Simulation summary

Task: estimate the r2SCAN+rVV10 result for Cl_S in free-standing monolayer 2H-WS<sub>2</sub> under 2% biaxial tensile strain (remark: depends on the cell's size; a carrier spreads over the cell; not checked against measurements).
Answer: neutral formation energy from Cl<sub>2</sub> gas and α-S 1.39 eV

Task: estimate the r2SCAN+rVV10 result for Cu substituting for Mo in free-standing monolayer 2H-MoS<sub>2</sub> (remark: a lower bound, as the guest's own compounds aren't counted; not checked against measurements).
Answer: formation energy of the neutral defect under Mo-rich conditions, with μ_Cu referenced to fcc Cu 6.02 eV and formation energy of the neutral defect under S-rich conditions, with μ_Cu referenced to fcc Cu 3.24 eV

Task: estimate the HSE06 result for Au substituting for Se in free-standing monolayer 2H-WSe<sub>2</sub> (remark: a lower bound, as the guest's own compounds aren't counted; not checked against measurements).
Answer: formation energy of the neutral defect under W-rich conditions, with μ_Au referenced to fcc Au 2.47 eV and formation energy of the neutral defect under Se-rich conditions, with μ_Au referenced to fcc Au 3.44 eV

Q: What does r2SCAN+rVV10 give for Ni substituting for Mo in free-standing monolayer 2H-MoSe<sub>2</sub> (remark: not checked against measurements)?
A: The E<sub>f</sub> (q = 0, fcc Ni and bcc Mo references) is 3.77 eV.